Computed values

LaCoIrGe2 (lanthanum cobalt iridium germanide) in I-4m2 was studied in DFT (r2SCAN), where its product of resistivity and electron mean free path along the c direction equals 10.11 10⁻¹⁶ Ω m².
Within DFT-LDA, Nb3Ru4Mo intermetallic in P4/mmm is found to have a mean density of states in a window of roughly ±0.2 eV centred on EF of 1.339 states/eV per atom.
Within r2SCAN+rVV10, hafnium molybdate in P-3m1 (-1.2% biaxial strain in the (0001) plane) (remark: doubtful: it relaxed to a cell whose proportions differ from the given one's by over 8%) is found to have an E(ε) − E(0) of 0.764 meV/atom and an average in-plane stress (tensile positive) of -1.171 GPa.
Within MACE-MPA-0 (machine-learned potential), IrCu4Al3 intermetallic in P3m1 is found to have a volume of 13.6 A^3/atom.
KPN2 in Fd-3m (on the lattice of RbPN2) was studied in hybrid DFT (HSE06), where its calculated direct band gap equals 3.767 eV.
LuMgNO in P4/mmm (+2% biaxial strain in the (110) plane) was studied in DFT (r2SCAN), where its unit cell dimension a equals 3.278 Å, its cell parameter along the c axis equals 4.553 Å, its mass density equals 7.784 g/cc, its ⟨dNN⟩ equals 2.277 Å, its shortest Mg–neighbor distance in the first coordination shell equals 2.277 Å and its longest Mg–neighbour distance in the first coordination sphere equals 2.352 Å.
Within r2SCAN+rVV10, Rh2AlSi2 (rhodium aluminum silicide) in P-3m1 is found to have a mean density of states in a window of roughly ±0.2 eV centred on EF of 0.232 states/eV per atom.
MgZnCdS3 (magnesium zinc cadmium sulfide) in P1 was studied in DFT (r2SCAN), where its static dielectric constant equals 7.9.
Within SevenNet-0+D3(BJ) (machine-learned potential), CaC4Se4 in I41/amd is found to have a volume of 26.1 A^3/atom.
Cs2KCo3Se6 (cesium potassium cobalt selenide) in C2/m was studied in hybrid DFT (HSE06), where its calculated direct band gap equals 1.786 eV.
Ru4Al3In9 intermetallic in P1 (+2.4% biaxial strain in the (001) plane) was studied in SevenNet-l3i5 (machine-learned potential), where its volume equals 22.0 A^3/atom.
barium silicide in P6/mmm (-3% biaxial strain in the (11-20) plane, other dimensions held) was studied in DFT (r2SCAN) (remark: doubtful), where its E(ε) − E(0) equals 19.43 meV/atom.
Sr4MgS5 (strontium magnesium sulfide) in I4/mmm was studied in DFT (r2SCAN), where its hole conductivity effective mass (directional harmonic mean) equals 0.694 m_e.
AgLu2AsSe2 in I-4m2 (on the lattice of AgIn2AsSe2) was studied in optB88-vdW, where its softest optical mode frequency at q = 0 (negative if unstable) equals 24.17 1/cm.
Hg5S3Te2 in I-4m2 was studied in Stillinger-Weber (force field), where its Voigt–Reuss–Hill shear modulus equals 16.86 GPa, its Hill-averaged Young's modulus equals 45.78 GPa, its elastic stiffness coefficient c11 equals 70.97 GPa, its elastic stiffness coefficient c12 equals 39.07 GPa, its elastic stiffness coefficient c13 equals 47.36 GPa and its elastic stiffness coefficient c33 equals 74.48 GPa.
barium disulfide in Immm was studied in PBEsol+D3(BJ) (remark: doubtful: it includes the strain energy of another functional's geometry), where its heat of formation equals -1.57 eV per atom.
Within hybrid DFT (HSE06), Ti2NiSi2 (titanium nickel silicide) in P4/mbm is found to have a volume of 13.6 A^3/atom.
In2PdNi intermetallic in P4/mmm (+4.5% shear strain between [001] and [100]) was studied in DFT (r2SCAN), where its softest optical mode frequency at q = 0 (negative if unstable) equals 49.34 1/cm.
Within DFT (r2SCAN), Ba4PI5 in C2/m (remark: doubtful) is found to have a hole conductivity effective mass (directional harmonic mean) of 3.551 m_e.
Within BEEF-vdW, MgZnSi (magnesium zinc silicide) in F-43m is found to have a mean density of states in a window of roughly ±0.4 eV centred on EF of 0.113 states/eV per atom and a largest normal-mode wavenumber at the simulation cell's Brillouin-zone center of 312.7 1/cm.
CoNi3Pt2 intermetallic in P3m1 was studied in DFT (PBEsol), where its elastic stiffness coefficient c13 equals 146.1 GPa, its elastic stiffness coefficient c33 equals 391.9 GPa, its elastic stiffness coefficient c44 equals 69.95 GPa, its largest atomic spin magnetic moment equals 1.818 μ_B, its Poisson's ratio νH in the Hill approximation equals 0.322 and its polycrystalline longitudinal elastic wave velocity vl equals 5.178 km s⁻¹.
Within hybrid DFT (HSE06), stannite CZGeS (+0.8% uniaxial strain along [001]) (remark: without LO-TO splitting) is found to have a maximum zone-center phonon frequency (no LO-TO splitting) of 387 1/cm.
Within hybrid DFT (HSE06), SrPbS2O8 in P-3m1 is found to have a volume of 16.2 A^3/atom.
Within MACE-MPA-0 (machine-learned potential), Hf3Si2 in P4/mbm (-1% biaxial strain in the (110) plane) (remark: without LO-TO splitting) is found to have a maximum zone-center phonon frequency (no LO-TO splitting) of 354 1/cm.